Relaxed structures from a DFT study of interstitial F near the interface of amorphous HfO2 on amorphous InGaZn4O7

They can include metastable forms and reference structures, such as a clean host or a free molecule. Learned potentials proposed many of the starting structures, and made any amorphous part.

A periodic cell (FGa11Hf40In11O157Zn44, charge -1), relaxed in r2SCAN:
264
Lattice="11 0 0 0 11 0 0 0 26.5684" pbc="T T T"
O 4.386 8.586 0.135
O 10.942 7.092 0.557
O 2.944 6.447 0.67
In 1.462 2.495 0.849
O 6.765 8.936 0.922
O 9.712 9.468 0.882
Zn 7.347 7.08 1.124
Zn 0.141 10.764 1.057
O 6.178 5.52 1.314
Zn 5.907 1.763 1.433
O 1.873 9.949 1.408
O 1.27 4.453 1.488
Zn 2.866 8.341 1.47
O 5.173 10.95 1.515
In 7.982 10.476 1.6
O 10.859 1.545 2.032
Zn 4.433 5.989 1.976
Zn 3.324 0.041 2.13
Zn 10.161 7.9 2.191
O 7.809 1.412 2.313
O 2.631 1.842 2.468
Zn 5.532 9.108 2.525
O 5.408 3.214 2.573
O 8.911 4.097 2.679
Zn 6.933 4.34 2.697
Ga 9.302 2.333 2.795
O 8.425 7.226 2.787
O 4.228 7.769 2.877
Zn 1.474 5.139 3.242
O 3.461 5.376 3.592
O 0.117 6.482 3.649
O 7.039 9.927 3.584
Zn 0.995 1.821 3.716
In 3.751 3.184 3.747
O 10.268 9.151 3.912
O 3.984 10.565 3.982
In 9.054 5.687 4.131
Zn 5.777 0.205 4.397
O 9.972 1.857 4.529
O 1.731 3.491 4.464
O 2.186 8.354 4.534
Zn 8.217 8.7 4.505
O 7.1 4.866 4.611
Ga 3.592 7 4.626
Zn 10.163 10.918 4.733
Ga 0.413 7.928 4.769
O 5.046 2.042 5.034
O 1.276 0.283 5.071
Ga 2.743 10.019 5.155
Zn 6.404 3.336 5.48
O 8.294 7.172 5.676
O 5.054 7.373 5.692
O 10.066 4.929 5.872
Zn 1.072 4.654 5.958
Zn 9.579 3.036 6.148
O 2.4 6.105 6.15
Zn 6.531 6.136 6.08
O 8.868 10.335 6.066
O 5.985 10.814 6.383
Ga 1.197 1.332 6.632
O 0.107 7.905 6.578
O 7.777 2.385 6.703
Zn 4.697 1.312 6.79
O 5.376 4.497 6.837
Zn 5.31 8.939 6.82
Ga 7.676 0.47 6.905
O 3.273 9.475 6.873
O 0.478 2.974 6.978
In 9.476 6.534 7.339
O 2.868 1.111 7.363
Zn 3.734 5.327 7.404
Zn 10.186 9.53 7.351
Zn 2.036 7.687 7.516
O 0.075 0.271 7.647
O 7.616 5.539 7.975
In 6.539 3.696 8.444
O 6.279 8.356 8.414
O 5.219 2.039 8.525
Ga 2.669 10.461 8.474
O 7.7 0.258 8.711
O 2.656 4.227 8.721
O 3.523 6.925 8.702
O 9.389 8.362 8.735
Zn 0.593 3.801 8.82
O 10.676 5.511 8.753
O 1.475 9.075 8.842
Zn 3.257 2.417 9.214
Ga 0.171 0.932 9.387
Zn 5.782 0.564 9.633
In 6.726 6.522 9.596
O 4.197 10.29 9.621
O 1.984 0.774 9.749
O 10.191 2.452 9.678
Zn 4.559 8.35 9.662
In 7.733 9.381 9.823
O 5.325 4.966 10.041
Zn 8.388 1.477 10.28
In 3.243 5.581 10.347
In 10.944 8.921 10.284
O 7.307 3.164 10.428
O 10.123 10.827 10.36
Ga 10.267 5.919 10.474
F 1.444 3.149 10.623
O 8.422 6.12 10.87
O 6.27 8.088 10.934
O 6.997 0.07 11.081
O 4.029 2.155 11.054
O 0.558 7.096 11.051
Zn 5.53 3.403 11.363
In 3.313 0.081 11.53
O 3.755 7.402 11.489
O 9.002 8.863 11.511
Zn 8.408 4.276 11.631
Zn 10.737 2.624 11.694
O 10.419 4.57 11.742
O 1.581 9.91 11.96
Zn 2.06 8.053 12.108
O 2.487 4.907 12.216
Zn 9.401 10.662 12.211
O 9.079 1.62 12.293
Zn 2.634 2.838 12.32
Zn 8.241 7.406 12.506
Ga 5.177 8.055 12.539
O 4.757 9.856 12.585
Zn 6.434 10.841 12.909
O 0.972 1.88 13.024
Zn 0.641 5.494 13.021
O 5.165 4.007 13.208
O 6.482 7.024 13.408
O 3.685 0.982 13.488
O 8.2 4.128 13.569
O 1.418 7.213 13.719
Zn 1.035 10.927 13.69
O 6.545 1.631 13.817
Ga 8.277 2.291 13.847
Zn 3.55 5.04 13.841
O 9.503 6.718 13.878
O 10.195 10.025 13.876
Zn 6.504 5.099 13.971
Zn 10.726 8.164 14.262
O 7.153 9.591 14.263
O 2.914 3.222 14.389
O 10.967 4.358 14.635
O 4.471 8.198 14.624
Zn 4.069 10.3 14.566
Hf 4.782 2.239 14.668
O 2.177 9.802 14.921
Hf 1.092 2.719 14.983
O 9.31 1.565 15.19
Hf 9.284 5.292 15.316
Hf 2.546 7.765 15.393
Hf 8.725 10.346 15.354
O 3.053 5.805 15.534
Hf 6.491 7.858 15.495
O 7.256 5.916 15.605
O 0.927 0.907 15.671
O 4.752 0.714 16.032
O 5.053 3.799 16.051
O 0.603 7.972 16.111
O 8.43 8.37 16.116
O 8.199 3.793 16.242
O 7.525 0.478 16.539
O 10.209 10.022 16.632
O 1.833 3.32 16.825
Hf 1.28 10.298 16.87
O 5.375 6.577 17.01
O 5.816 9.12 16.954
O 9.805 6.042 17.12
Hf 8.733 2.084 17.213
Hf 3.369 4.636 17.188
O 2.871 8.751 17.194
Hf 6.591 4.72 17.364
Hf 10.063 8.048 17.436
Hf 5.832 0.075 17.654
O 1.95 0.68 18.114
O 10.249 3.52 18.061
Hf 4.457 7.92 18.179
O 10.144 1.036 18.305
O 7.228 2.846 18.319
O 2.992 6.233 18.401
Hf 0.907 2.293 18.508
O 4.894 4.262 18.531
O 0.305 9.375 18.639
O 7.673 5.803 18.746
O 8.731 8.643 18.919
O 7.481 0.262 19.008
O 4.733 9.865 18.967
O 5.077 1.477 19.214
O 2.317 3.79 19.23
Hf 9.561 5.104 19.183
O 0.286 6.822 19.346
Hf 9.347 10.59 19.56
O 5.611 7.406 19.835
Hf 4.184 3.209 20.106
Hf 1.829 5.654 20.128
Hf 7.199 1.966 20.304
Hf 7.644 7.662 20.297
O 8.64 3.614 20.37
Hf 1.043 8.745 20.372
O 0.625 1.978 20.518
O 2.382 10.282 20.575
Hf 4.343 10.943 20.561
O 10.93 4.648 20.744
O 2.709 7.55 20.704
O 8.971 1.1 20.845
O 8.965 6.379 20.947
O 5.895 3.385 21.121
O 10.862 10.318 21.053
O 3.327 1.641 21.199
O 3.572 4.976 21.221
O 8.338 9.492 21.289
O 6.153 0.494 21.43
Hf 10.002 2.721 21.567
Hf 4.679 7.342 21.679
Hf 1.571 0.694 21.847
O 4.698 9.415 21.897
O 10.945 7.955 22.063
O 6.698 7.958 22.165
O 1.389 5.89 22.339
Hf 10.203 5.873 22.486
O 5.752 5.852 22.646
O 7.858 2.511 22.678
Hf 6.588 10.013 22.712
O 10.826 1.126 22.947
Hf 9.883 9.838 22.854
O 1.727 3.209 22.953
Hf 6.54 4.035 22.985
O 1.605 9.701 23.025
O 10.296 3.913 23.207
Hf 2.943 4.636 23.164
O 3.572 7.245 23.382
Hf 1.545 7.683 23.449
O 8.274 5.456 23.457
O 4.621 3.448 23.637
O 8.277 10.857 23.562
O 2.346 0.958 23.801
O 8.836 8.23 23.779
Hf 7.099 7.05 24.102
O 5.724 0.568 24.233
Hf 0.532 2.435 24.491
O 10.959 6.701 24.479
O 6.062 8.866 24.508
Hf 7.753 1.474 24.662
O 10.756 9.665 24.76
Hf 4.058 1.848 24.858
Zn 9.136 4.109 24.906
O 2.454 5.634 24.878
O 7.177 3.545 24.984
Hf 1.828 10.397 25.032
O 9.539 2.066 25.115
O 5.59 6.082 25.258
O 2.134 8.372 25.281
Hf 3.898 7.124 25.489
O 2.395 2.886 25.585
Hf 9.845 8.072 25.648
O 10.983 4.079 25.743
O 3.664 10.993 25.767
O 8.179 6.981 25.916
O 0.806 0.865 26.059
Hf 5.56 10.15 26.071
O 7.29 0.352 26.321
Zn 5.903 4.368 26.277
O 5.105 2.568 26.381
Hf 1.084 5.619 26.419

A periodic cell (FGa11Hf40In11O157Zn44, net moment 1 μB), relaxed in r2SCAN:
264
Lattice="11 0 0 0 11 0 0 0 26.5684" pbc="T T T"
O 4.398 8.589 0.125
O 10.949 7.101 0.559
O 2.955 6.449 0.66
In 1.471 2.514 0.844
O 6.768 8.948 0.93
O 9.716 9.479 0.889
Zn 7.347 7.093 1.128
Zn 0.14 10.782 1.055
O 6.18 5.534 1.312
Zn 5.907 1.778 1.444
O 1.886 9.966 1.352
O 1.276 4.468 1.486
Zn 2.873 8.352 1.454
O 5.181 10.963 1.513
In 7.984 10.489 1.605
O 10.86 1.561 2.028
Zn 4.433 5.995 1.978
Zn 3.326 0.054 2.112
Zn 10.162 7.907 2.193
O 7.808 1.427 2.309
O 2.632 1.853 2.464
Zn 5.53 9.123 2.529
O 5.402 3.232 2.576
O 8.907 4.112 2.68
Zn 6.931 4.354 2.698
Ga 9.302 2.348 2.789
O 8.423 7.241 2.794
O 4.224 7.781 2.873
Zn 1.471 5.152 3.24
O 3.457 5.391 3.598
O 7.036 9.943 3.589
Zn 0.992 1.834 3.709
In 3.745 3.196 3.748
O 0.112 6.491 3.655
O 10.264 9.162 3.917
O 3.98 10.574 3.969
In 9.05 5.696 4.134
Zn 5.77 0.214 4.401
O 9.966 1.871 4.527
O 1.726 3.502 4.466
O 2.18 8.364 4.533
Zn 8.209 8.698 4.49
O 7.096 4.879 4.614
Ga 3.59 7.017 4.62
Zn 10.152 10.933 4.722
Ga 0.407 7.937 4.774
O 5.042 2.053 5.036
O 1.275 0.298 5.063
Ga 2.739 10.031 5.142
Zn 6.395 3.351 5.477
O 8.281 7.184 5.683
O 5.043 7.388 5.702
O 10.057 4.94 5.88
Zn 1.062 4.669 5.952
Zn 9.568 3.047 6.14
Zn 6.521 6.15 6.079
O 8.86 10.361 6.064
O 2.392 6.118 6.162
O 5.973 10.826 6.395
Ga 1.194 1.345 6.621
O 0.098 7.915 6.583
O 7.765 2.404 6.714
Zn 4.692 1.331 6.792
O 5.376 4.512 6.845
Zn 5.307 8.951 6.829
Ga 7.665 0.488 6.904
O 3.263 9.493 6.866
O 0.468 2.98 6.979
In 9.46 6.542 7.343
Zn 10.162 9.538 7.329
O 2.863 1.136 7.366
Zn 3.732 5.34 7.404
Zn 2.033 7.694 7.511
O 0.097 0.257 7.642
O 7.601 5.565 8.01
In 6.546 3.713 8.444
O 6.271 8.37 8.442
Ga 2.65 10.472 8.45
O 5.208 2.062 8.537
O 7.688 0.268 8.712
O 2.659 4.249 8.732
O 3.53 6.943 8.715
O 9.374 8.375 8.729
Zn 0.581 3.82 8.799
O 10.657 5.523 8.762
O 1.494 9.066 8.862
Zn 3.256 2.433 9.191
Ga 0.147 0.935 9.371
Zn 5.777 0.569 9.615
In 6.7 6.547 9.632
O 4.182 10.31 9.614
O 1.965 0.788 9.739
O 10.159 2.446 9.674
Zn 4.544 8.372 9.677
In 7.724 9.395 9.827
O 5.314 4.983 10.082
Zn 8.375 1.48 10.281
In 10.925 8.908 10.251
O 7.29 3.165 10.438
In 3.241 5.614 10.352
O 10.121 10.819 10.356
Ga 10.245 5.918 10.482
F 1.403 3.172 10.587
O 8.401 6.13 10.893
O 6.218 8.146 10.974
O 6.981 0.084 11.075
O 3.999 2.144 11.078
O 0.534 7.099 11.065
Zn 5.516 3.398 11.366
In 3.249 0.086 11.462
O 3.736 7.442 11.53
O 8.987 8.865 11.51
Zn 8.392 4.275 11.631
Zn 10.714 2.615 11.682
O 10.404 4.563 11.743
O 1.567 9.915 11.971
Zn 2.021 8.053 12.124
Zn 2.578 2.886 12.236
O 2.478 4.91 12.22
Zn 9.432 10.649 12.213
O 9.081 1.599 12.304
Zn 8.249 7.416 12.525
Ga 5.147 8.095 12.596
O 4.723 9.97 12.647
Zn 6.494 10.837 12.905
O 0.99 1.863 12.984
Zn 0.609 5.494 13.03
O 5.191 3.998 13.229
O 6.491 7.042 13.419
O 3.653 0.919 13.533
O 8.21 4.116 13.572
O 1.416 7.192 13.736
Zn 1.036 10.881 13.701
O 6.568 1.624 13.833
Zn 3.56 4.982 13.828
Ga 8.309 2.283 13.865
Zn 6.534 5.122 13.949
O 9.52 6.691 13.879
O 10.198 9.996 13.885
O 2.973 3.055 14.312
Zn 10.726 8.141 14.294
O 7.164 9.592 14.271
O 10.983 4.316 14.629
O 4.48 8.192 14.598
Hf 4.872 2.271 14.735
Zn 4.102 10.242 14.675
O 2.197 9.75 14.923
Hf 1.096 2.662 14.965
O 9.353 1.563 15.203
Hf 9.301 5.26 15.317
Hf 2.547 7.712 15.408
Hf 8.748 10.328 15.374
O 3.059 5.737 15.507
Hf 6.526 7.843 15.509
O 0.946 0.85 15.626
O 7.274 5.9 15.611
O 4.778 0.677 16.011
O 5.07 3.768 16.07
O 0.627 7.933 16.13
O 8.448 8.354 16.12
O 8.203 3.772 16.24
O 7.542 0.481 16.535
O 10.236 9.985 16.641
O 1.873 3.28 16.77
O 5.828 9.118 16.948
Hf 1.305 10.265 16.876
O 5.38 6.577 16.996
O 9.815 6.02 17.109
Hf 8.75 2.078 17.233
Hf 3.37 4.629 17.22
O 2.902 8.747 17.182
Hf 6.625 4.728 17.388
Hf 10.095 8.016 17.471
Hf 5.862 0.071 17.676
O 1.969 0.673 18.087
O 10.276 3.511 18.056
Hf 4.48 7.92 18.185
O 10.175 1.021 18.296
O 7.251 2.862 18.336
O 2.989 6.245 18.378
Hf 0.925 2.283 18.502
O 4.914 4.274 18.531
O 0.348 9.354 18.648
O 7.699 5.81 18.741
O 8.748 8.65 18.919
O 7.507 0.281 19.004
O 4.759 9.864 18.972
O 5.088 1.478 19.198
O 2.338 3.805 19.177
Hf 9.593 5.108 19.185
O 0.263 6.792 19.3
Hf 9.367 10.591 19.573
O 5.633 7.407 19.835
Hf 4.202 3.214 20.11
Hf 1.828 5.656 20.125
Hf 7.226 1.984 20.328
Hf 7.666 7.674 20.31
O 8.671 3.626 20.375
Hf 1.076 8.771 20.395
O 0.657 1.982 20.505
O 2.403 10.299 20.584
Hf 4.365 10.955 20.564
O 10.963 4.647 20.738
O 2.725 7.547 20.685
O 9.001 1.115 20.841
O 8.982 6.382 20.948
O 5.908 3.402 21.114
O 10.883 10.334 21.057
O 3.351 1.654 21.2
O 3.556 4.951 21.213
O 8.361 9.502 21.285
O 6.172 0.504 21.424
Hf 10.039 2.734 21.564
Hf 4.697 7.36 21.684
Hf 1.593 0.711 21.866
O 4.715 9.429 21.896
O 10.965 7.96 22.057
O 6.715 7.974 22.168
O 1.399 5.896 22.335
Hf 10.206 5.888 22.502
O 5.76 5.864 22.629
O 7.853 2.519 22.662
Hf 6.604 10.027 22.721
O 10.838 1.137 22.944
O 1.718 3.188 22.93
Hf 9.908 9.848 22.865
Hf 6.546 4.05 22.99
O 1.607 9.706 23.03
O 10.301 3.928 23.205
Hf 2.931 4.619 23.16
O 3.586 7.271 23.379
O 8.28 5.468 23.461
Hf 1.557 7.684 23.459
O 4.624 3.456 23.63
O 8.297 10.87 23.556
O 2.363 0.956 23.811
O 8.857 8.238 23.777
Hf 7.114 7.065 24.107
O 5.739 0.576 24.226
Hf 0.536 2.438 24.499
O 10.963 6.709 24.48
O 6.081 8.879 24.507
Hf 7.759 1.481 24.661
O 10.765 9.682 24.772
Hf 4.072 1.857 24.862
Zn 9.144 4.117 24.91
O 2.454 5.65 24.858
O 7.187 3.552 24.98
O 9.547 2.075 25.11
Hf 1.844 10.401 25.054
O 5.604 6.084 25.246
O 2.139 8.373 25.288
Hf 3.912 7.125 25.483
O 2.406 2.905 25.572
O 10.993 4.088 25.741
Hf 9.854 8.088 25.657
O 3.681 0.006 25.772
O 8.184 7.003 25.92
O 0.816 0.884 26.059
Hf 5.573 10.157 26.074
O 7.306 0.355 26.314
Zn 5.915 4.377 26.28
O 5.12 2.577 26.381
Hf 1.093 5.632 26.416

A periodic cell (FGa11Hf40In11O157Zn44, net moment 1 μB), relaxed in r2SCAN:
264
Lattice="11 0 0 0 11 0 0 0 26.5684" pbc="T T T"
O 4.4 8.618 0.119
O 10.957 7.115 0.567
O 2.962 6.477 0.671
In 1.425 2.533 0.862
O 6.753 8.966 0.94
O 9.717 9.482 0.903
Zn 0.122 10.802 1.045
Zn 7.36 7.123 1.139
O 6.176 5.576 1.329
O 1.894 10.001 1.264
Zn 5.931 1.796 1.447
O 5.182 0.004 1.489
O 1.283 4.495 1.494
Zn 2.872 8.383 1.45
In 7.991 10.488 1.621
O 10.835 1.568 2.024
Zn 4.425 6.026 2.003
Zn 3.323 0.079 2.094
Zn 10.197 7.922 2.22
O 7.782 1.439 2.317
O 2.609 1.859 2.469
O 5.353 3.278 2.504
Zn 5.52 9.144 2.541
O 8.886 4.123 2.668
Zn 6.91 4.37 2.705
Ga 9.283 2.36 2.796
O 8.441 7.263 2.783
O 4.202 7.814 2.873
Zn 1.471 5.188 3.245
O 3.457 5.423 3.633
O 7.052 9.95 3.583
Zn 0.976 1.849 3.725
In 3.728 3.215 3.742
O 0.126 6.529 3.66
O 10.291 9.171 3.944
O 3.994 10.563 3.932
In 9.039 5.719 4.124
Zn 5.787 0.24 4.369
O 1.716 3.529 4.442
O 9.962 1.875 4.517
Zn 8.235 8.733 4.513
O 7.081 4.876 4.605
Ga 3.596 7.05 4.648
O 2.191 8.374 4.593
Ga 0.418 7.94 4.832
Zn 10.185 10.941 4.753
O 5.04 2.052 4.979
O 1.296 0.322 5.09
Ga 2.771 10.054 5.156
Zn 6.404 3.332 5.475
O 8.271 7.198 5.656
O 5.08 7.411 5.667
O 10.048 4.969 5.844
Zn 1.044 4.686 5.934
Zn 9.576 3.082 6.13
Zn 6.5 6.133 6.092
O 8.918 10.372 6.111
O 2.38 6.091 6.266
O 6.052 10.877 6.348
Ga 1.199 1.38 6.65
O 0.084 7.885 6.628
Zn 4.69 1.307 6.746
O 7.792 2.425 6.711
Zn 5.397 9.001 6.736
O 5.341 4.426 6.807
O 3.412 9.627 6.848
Ga 7.721 0.512 6.935
O 0.45 3.011 6.937
In 9.409 6.574 7.338
O 2.868 1.189 7.393
Zn 3.744 5.253 7.427
Zn 10.233 9.551 7.388
O 0.139 0.29 7.705
Zn 1.972 7.472 7.775
O 7.496 5.593 7.907
O 6.437 8.435 8.322
In 6.567 3.683 8.42
Ga 2.697 10.479 8.434
O 5.255 2.027 8.474
O 7.759 0.314 8.748
Zn 0.65 3.977 8.744
O 3.828 6.881 8.695
O 2.635 4.109 8.799
O 10.269 5.344 8.775
O 9.451 8.396 8.79
O 1.536 9.082 8.85
Zn 3.329 2.357 9.188
Ga 0.265 0.947 9.441
Zn 4.686 8.445 9.381
F 1.453 6.378 9.498
Zn 5.757 0.595 9.624
In 6.668 6.49 9.593
O 4.221 10.299 9.58
O 2.065 0.766 9.818
O 10.742 2.617 9.826
In 7.727 9.392 9.791
O 5.337 4.872 10.025
In 3.261 5.554 10.343
In 10.988 8.981 10.314
Zn 8.277 1.397 10.421
O 7.373 3.148 10.397
O 10.14 10.895 10.393
Ga 10.237 5.987 10.471
O 6.028 8.042 10.828
O 8.344 6.161 10.898
O 4.074 2.105 11.032
O 6.884 0.057 11.086
Zn 5.564 3.376 11.357
O 0.138 7.273 11.443
In 3.337 0.001 11.515
O 8.812 8.971 11.539
Zn 8.399 4.314 11.624
O 10.395 4.591 11.721
Zn 10.777 2.676 11.772
O 1.597 9.813 11.935
O 2.291 4.619 12.045
O 3.665 6.927 12.034
Zn 2.003 7.948 12.17
Zn 9.413 10.669 12.245
O 9.091 1.635 12.284
Zn 2.739 2.701 12.378
Zn 8.279 7.422 12.526
Ga 5.139 7.962 12.503
O 4.699 9.752 12.597
Zn 6.383 10.782 12.921
O 1.016 1.858 12.988
Zn 0.569 5.472 13.029
O 5.14 4.023 13.168
O 6.487 7.055 13.413
O 3.703 0.964 13.46
O 8.175 4.135 13.567
Zn 3.475 5.156 13.569
Zn 1.048 10.899 13.686
O 6.539 1.623 13.781
Ga 8.261 2.301 13.84
O 1.397 7.117 13.81
O 9.467 6.722 13.928
O 10.208 10.006 13.882
Zn 6.472 5.115 13.965
Zn 10.739 8.138 14.258
O 7.124 9.61 14.302
O 2.955 3.242 14.402
O 10.939 4.313 14.638
Zn 4.07 10.282 14.595
Hf 4.804 2.252 14.662
O 4.481 8.246 14.772
O 2.169 9.765 14.905
Hf 1.141 2.733 14.986
O 9.292 1.555 15.173
Hf 9.273 5.285 15.331
O 3.129 5.785 15.419
Hf 2.562 7.739 15.431
Hf 8.72 10.356 15.352
Hf 6.476 7.866 15.504
O 0.957 0.906 15.63
O 7.243 5.917 15.613
O 4.758 0.71 16.023
O 5.125 3.78 16.04
O 0.61 8.007 16.144
O 8.43 8.389 16.126
O 8.198 3.794 16.254
O 7.523 0.486 16.549
O 10.202 10.057 16.639
O 1.853 3.337 16.832
Hf 1.273 10.292 16.855
O 5.36 6.556 17.035
O 5.85 9.104 17.017
Hf 3.413 4.651 17.079
O 9.802 6.052 17.132
Hf 8.737 2.082 17.203
O 2.861 8.768 17.227
Hf 6.598 4.731 17.371
Hf 10.044 8.067 17.422
Hf 5.833 0.067 17.654
O 1.93 0.686 18.104
O 10.264 3.534 18.068
Hf 4.451 7.93 18.191
O 10.136 1.059 18.328
O 7.242 2.848 18.325
O 2.961 6.202 18.321
Hf 0.914 2.304 18.523
O 4.885 4.256 18.506
O 0.284 9.395 18.648
O 7.687 5.824 18.779
O 8.741 8.645 18.937
O 7.484 0.252 19.015
O 4.72 9.876 18.98
O 5.088 1.481 19.223
Hf 9.579 5.104 19.19
O 2.307 3.762 19.285
O 0.302 6.831 19.371
Hf 9.358 10.592 19.567
O 5.624 7.403 19.83
Hf 4.185 3.213 20.083
Hf 1.862 5.656 20.084
Hf 7.206 1.964 20.276
Hf 7.656 7.628 20.277
Hf 1.055 8.738 20.348
O 8.643 3.615 20.382
O 0.625 1.972 20.539
O 2.762 7.563 20.619
O 2.394 10.276 20.593
Hf 4.355 10.951 20.574
O 10.945 4.651 20.75
O 8.965 1.1 20.865
O 8.976 6.368 20.986
O 5.906 3.38 21.119
O 10.881 10.321 21.065
O 3.332 1.644 21.212
O 3.615 5.022 21.192
O 8.353 9.495 21.307
O 6.171 0.502 21.438
Hf 10.004 2.717 21.572
Hf 4.693 7.35 21.659
Hf 1.578 0.684 21.848
O 4.725 9.415 21.902
O 10.973 7.971 22.069
O 6.718 7.944 22.15
O 1.419 5.927 22.322
Hf 10.258 5.874 22.475
O 7.899 2.532 22.73
O 5.771 5.856 22.653
Hf 6.638 9.995 22.673
Hf 9.912 9.825 22.859
O 10.849 1.153 22.971
O 1.804 3.27 23.015
Hf 6.54 4.032 22.957
Hf 3.008 4.716 23.148
O 1.614 9.728 23.066
O 10.348 3.921 23.206
O 3.578 7.239 23.368
O 8.288 5.409 23.525
Hf 1.554 7.709 23.465
O 4.648 3.47 23.637
O 8.305 10.848 23.577
O 2.361 0.98 23.816
O 8.867 8.207 23.769
Hf 7.119 7.063 24.098
O 5.75 0.618 24.248
Hf 0.586 2.465 24.487
O 10.987 6.706 24.494
O 6.101 8.887 24.495
Hf 7.76 1.447 24.66
Hf 4.045 1.854 24.802
O 10.765 9.667 24.782
Zn 9.152 4.097 24.868
O 2.488 5.642 24.889
O 7.152 3.522 25.023
O 9.536 2.146 25.128
Hf 1.84 10.412 25.084
O 5.608 6.106 25.256
O 2.152 8.381 25.292
Hf 3.913 7.146 25.49
O 2.466 2.87 25.65
O 0.033 4.085 25.747
Hf 9.857 8.078 25.664
O 3.696 0.03 25.757
O 8.175 7.014 25.925
O 0.786 0.905 26.041
Hf 5.586 10.168 26.063
O 7.333 0.343 26.322
Zn 5.934 4.451 26.297
O 5.222 2.625 26.351
Hf 1.108 5.651 26.42
